Calculated properties

## amorphous In-Ga-Zn oxide (In:Ga:Zn = 10:1:1), O atom (bonded to 3 In and 1 Zn at 1.95 to 2.38 Å), defect-free, quenched sample 4
HSE06 on r2SCAN geometries results
remark: such values missed their lab check; a learned potential made the glass
¹⁷O C_Q: 2.63 MHz

## free pair of neutral magnesium and yttrium atoms, ΔE = E_pair − ΣE_atom, lowest electronic state identified
scalar-relativistic MP2 results
remark: not checked against measurements; less sure, as one determinant describes the pair poorly
energy relative to the separated atoms at R = 1.5 Å: 17.41 eV
energy relative to the separated atoms at R = 1.8 Å: 7.236 eV
energy relative to the separated atoms at R = 2 Å: 4.303 eV
energy relative to the separated atoms at R = 2.2 Å: 2.585 eV
energy relative to the separated atoms at R = 2.6 Å: 1.152 eV

## Ru(0001), with a quarter layer of O in hcp hollows (2×2), C atom (bonded to F and 2 C, and to Ru of the surface; one of 2 alike) of intact adsorbed hexafluorobutadiene, coverage 0.99 per nm²
RPBE ΔSCF on r2SCAN+rVV10 geometries results
remark: its lab check passed, but had no case like this; at best metastable, as a reacted form is lower; a bond of the surface opens
Fermi-referenced C 1s XPS binding energy calibrated to a single measured peak: 286.00 eV

## GaN (P63mc) with Ge on 2.08% of the Ga sites (9.2×10²⁰ cm⁻³), periodic array of neutral dopants, at the undoped r2SCAN lattice, no spin-orbit coupling
TASK on r2SCAN geometries results
remark: the same calculation in HSE06 missed its lab check
Fermi energy measured from the top of the valence band: 4.068 eV
increase in the optical absorption threshold energy: 1.246 eV
electron optical mass: 0.408 mₑ
unscreened Drude plasma energy: 1.76 eV